DFT results

* C17H19NO2S (Cc, No. 9): r2SCAN+rVV10 electron effective mass along a direction 5° from [001] 16 m_0, m_e*[010] 34 m_0, electron effective mass m* along a direction tilted 5° from the reciprocal axis a* 47 m_0
* Cu3 P1 S2 Se2 (Pmn21, No. 31): r²SCAN electron density-of-states effective mass 0.31 m_0, effective conduction band density of states (300 K) 4.4e+18 cm^-3, energy separation to the next conduction band 0.14 eV, hole effective mass m_p* 0.91 m_0, m_h* (DOS) 1.5 m_0, effective density of states at the valence band edge at room temperature 4.8e+19 cm^-3